Within PBE, a sheet of PbGe3SSe2Te is found to have a mean NN distance of 2.590 Å, a thickness t measured between outermost atomic centres of 2.806 Å, a length of lattice vector a of 4.066 Å, a b-axis lattice constant of 9.016 Å, an average distance d_avg from Pb to the 5 nearest atoms of 3.067 Å and an average distance d_avg from Ge to the 5 nearest atoms of 2.940 Å.
Within r²SCAN, ordered HgSe0.25Te0.75 (Pmm2) (remark: doubtful: it includes the strain energy of another functional's geometry) is found to have a ΔH_f of -0.23 eV/atom.
In2AlP2Sb (P-3m1) was studied in PBEsol, where its softest optical mode frequency at q = 0 (negative if unstable) equals 66.55 cm-1.
Within PBE, the (100) surface of monoclinic InGaO3 (C2/m) (12.9 Å film) is found to have a calculated minimum direct band gap of 1.648 eV. In the lab, bulk InGaO3 (β-Ga2O3 type, C2/m) shows a band gap of 3.3 eV (approximate).
The (101) surface of ε-TiH2 (I4/mmm) (12.7 Å film) was studied in LDA (remark: doubtful: it includes the strain energy of another functional's geometry), where its γ_surf equals 1.77 J m⁻².
Within LDA, InGaAlAs3(11-20) surface (P3m1) (8.3 Å thick layer) (remark: doubtful: it includes the strain energy of another functional's geometry) is found to have a γ_surf of 0.75 J m⁻².
Within r²SCAN, 6R-CaSi2 (R-3m) is found to have a length of lattice vector a of 3.868 Å and a c of 30.34 Å. Experiment gives it a = 3.89, c = 30.53 Å (C12).
A slab model of the (10-10) surface of TaN (thickness ≈ 8 Å, W substituted for the outermost Ta) was studied in PBE, where its workfunction equals 4.49 eV.